First-principles data

ordered Ge0.5Si0.5O2 (No. 149) by PBEsol -> energy relative to the P63 order -0.570 meV/atom